{"formula": "TiV2Cr", "sg": "No. 123", "case": "neutral chromium-on-titanium antisite (Cr_Ti), 32-atom cell, chemical potentials of the pure elements", "xc": "PBEsol", "E_f [eV]": 0.1}
{"formula": "Mo5Cr4", "sg": "No. 139", "case": "neutral vacancy on the chromium sublattice (VCr), 27-atom simulation cell, Cr-rich chemical potentials", "xc": "LDA", "remark": "doubtful: it includes the strain energy of another functional's geometry", "E_f [eV]": 2.9}
{"formula": "RhPd2In4", "sg": "I4/mmm", "case": "neutral Rh vacancy, 28-atom cell, from the pure elements", "xc": "HSE06", "remark": "doubtful: it includes the strain energy of another functional's geometry", "E_f [eV]": 1.3}
{"formula": "LiSc2NbO6", "sg": "No. 146", "case": "neutral vacancy on the scandium sublattice (VSc) (site 2 of 2), 40-atom cell, chemical potentials of the pure elements", "xc": "r2SCAN+rVV10", "remark": "doubtful", "E_f [eV]": 14.3}
{"formula": "CaMg5Sc4", "sg": "No. 123", "case": "neutral calcium-on-magnesium antisite (CaMg) (site 3 of 3), 40-atom cell, chemical potentials of the pure elements", "xc": "r2SCAN+D3(BJ)-ATM", "E_f [eV]": 1.1}
{"formula": "Hf3Cu2Zn3", "sg": "No. 189", "case": "neutral copper-on-zinc antisite (CuZn), 24-atom cell, chemical potentials of the pure elements", "xc": "r2SCAN+SOC", "remark": "doubtful: it includes the strain energy of another functional's geometry", "E_f [eV]": 0.3}
{"formula": "Sc2NiAl8", "sg": "No. 123", "case": "neutral nickel-on-scandium antisite (NiSc), 44-atom cell, chemical potentials of the pure elements", "xc": "PET-OMat-S (machine-learned potential)", "E_f [eV]": 1.7}
{"formula": "Ba2MgSbO6", "sg": "No. 225", "case": "neutral nitrogen interstitial defect (N_i), 30-atom cell, chemical potentials of the pure elements", "xc": "r2SCAN", "remark": "doubtful", "E_f [eV]": 0.9}
{"formula": "Sc4CNSe2", "sg": "No. 10", "case": "neutral vacancy on the carbon sublattice (VC), 32-atom cell, chemical potentials of the pure elements", "xc": "HSE06", "remark": "doubtful: it includes the strain energy of another functional's geometry", "E_f [eV]": 2.4}
{"formula": "AlBP2", "sg": "No. 31", "case": "neutral vacancy on the aluminum sublattice (VAl), 32-atom cell, chemical potentials of the pure elements", "xc": "PET-OMat-S (machine-learned potential)", "E_f [eV]": 2.7}
{"formula": "NiAg5Cu6Sn4", "sg": "No. 6", "case": "neutral vacancy on the tin sublattice (VSn) (next to 8 Ag and 4 Cu), 32-atom cell, chemical potentials of the pure elements", "xc": "HSE06", "remark": "doubtful: it includes the strain energy of another functional's geometry", "E_f [eV]": 0.7}
{"formula": "In4Al3P5Sb2", "sg": "No. 8", "case": "neutral vacancy on the indium sublattice (VIn) (site 3 of 4), 42-atom cell, chemical potentials of the pure elements", "xc": "PBEsol", "E_f [eV]": 2.1}
{"formula": "WPd6Zn", "sg": "P4/mmm", "case": "neutral W-on-Zn antisite, 32-atom cell, from the pure elements", "xc": "BLYP", "remark": "doubtful: it includes the strain energy of another functional's geometry", "E_f [eV]": 3.0}
{"formula": "Ti6MoCu", "sg": "No. 139", "case": "neutral vacancy on the molybdenum sublattice (VMo), 32-atom cell, chemical potentials of the pure elements", "xc": "r2SCAN+SOC", "remark": "doubtful: it includes the strain energy of another functional's geometry", "E_f [eV]": 1.2}
{"formula": "Sr4MgZn3", "sg": "No. 25", "case": "neutral magnesium-on-strontium antisite (MgSr) (next to 7 Zn), 32-atom cell, chemical potentials of the pure elements", "xc": "vdW-DF2", "remark": "doubtful: it includes the strain energy of another functional's geometry", "E_f [eV]": 0.7}
{"formula": "Pb2Sn3HgTe6", "sg": "No. 2", "case": "neutral vacancy on the tin sublattice (VSn) (site 1 of 2), 36-atom cell, chemical potentials of the pure elements", "xc": "r2SCAN", "E_f [eV]": 0.6}
{"formula": "SnMoSe4", "sg": "No. 8", "case": "neutral vacancy on the tin sublattice (VSn), 36-atom cell, chemical potentials of the pure elements", "xc": "r2SCAN", "remark": "doubtful: it includes the strain energy of another functional's geometry", "E_f [eV]": 1.2}
{"formula": "Ti3VC2N2", "sg": "No. 8", "case": "neutral boron interstitial defect (B_i), 32-atom cell, chemical potentials of the pure elements", "xc": "r2SCAN", "E_f [eV]": 2.2}
{"formula": "Ti2TaW2N5", "sg": "P3m1", "case": "neutral Ta vacancy, 40-atom cell, from the pure elements", "xc": "HSE06", "remark": "doubtful: it includes the strain energy of another functional's geometry", "E_f [eV]": 2.7}
{"formula": "Au3Ag7Sn", "sg": "No. 156", "case": "neutral vacancy on the silver sublattice (VAg) (next to 8 Ag, 2 Au and 1 Sn), 33-atom cell, chemical potentials of the pure elements", "xc": "PBEsol", "E_f [eV]": 0.8}
{"formula": "CoS2", "sg": "Pa-3", "case": "neutral S vacancy, 24-atom cell, Co-rich", "xc": "SevenNet-l3i5 (machine-learned potential)", "E_f [eV]": 0.4}
{"formula": "MnAuO3", "sg": "P21/m", "case": "neutral Au interstitial, 30-atom cell, from the pure elements", "xc": "r2SCAN+rVV10", "remark": "not the ground state", "E_f [eV]": 3.7}
{"formula": "In3GaAl4N8", "sg": "No. 6", "case": "neutral interstitial indium (In_i), 32-atom cell, chemical potentials of the pure elements", "xc": "PET-OMat-S (machine-learned potential)", "E_f [eV]": 6.9}
{"formula": "Ag2Te2Se", "sg": "P-1", "case": "neutral H interstitial, 30-atom cell, from the pure elements", "xc": "TM", "remark": "doubtful: it includes the strain energy of another functional's geometry", "E_f [eV]": 0.4}